cubic Au(111)/orthorhombic ZnSiN2(010), fit 2 was studied in r2SCAN+rVV10, where its shortest interfacial contact distance equals 2.18 Å and its interfacial dipole equals 0.0634 eV. Within r2SCAN+rVV10, cubic Ca(110)/tetragonal InGaSb2(100) [zincblende (110)] is found to have a shortest interfacial contact distance of 2.94 Å and an interfacial dipole of -1.38 eV. hexagonal NbAu2(10-11)/cubic K2Te(110) was studied in r2SCAN+rVV10, where its shortest interfacial contact distance equals 2.77 Å and its interfacial dipole equals 2.21 eV. Fm-3m Au(100) on F-43m GaSb(100), fit 4 was studied in r2SCAN+rVV10, where its shortest interfacial contact distance equals 2.48 Å. Within r2SCAN+rVV10, Fm-3m Al(100) on P4/nmm AgLaOS(001), fit 4 is found to have a shortest interfacial contact distance of 2.21 Å and an interfacial dipole of -0.959 eV. Within r2SCAN+rVV10, orthorhombic TiGe2(010)/cubic BP(110) is found to have a shortest interfacial contact distance of 2.09 Å and an interfacial dipole of -0.636 eV. Within r2SCAN+rVV10, tetragonal MnGa(001)/cubic ZnSe(100) is found to have a shortest interfacial contact distance of 2.46 Å. Within r2SCAN+rVV10, hexagonal WN(10-10)/tetragonal ZrO2(001), fit 2 is found to have a shortest interfacial contact distance of 2.78 Å and an interfacial dipole of -0.137 eV. monoclinic TaTe2(20-1)/cubic RbBr(100) was studied in r2SCAN+rVV10, where its shortest interfacial contact distance equals 3.64 Å and its interfacial dipole equals 0.308 eV. cubic Au(111)/cubic ThO2(111) was studied in r2SCAN+rVV10, where its shortest interfacial contact distance equals 2.32 Å and its interfacial dipole equals 1.12 eV. Within r2SCAN+rVV10, hexagonal Co(0001)/trigonal Mg4Nb2O9(0001) is found to have a shortest interfacial contact distance of 2.76 Å and an interfacial dipole of 1.18 eV. Within r2SCAN+rVV10, monoclinic NbAs2(20-1)/cubic MgO(100) is found to have a shortest interfacial contact distance of 3.09 Å and an interfacial dipole of 0.835 eV.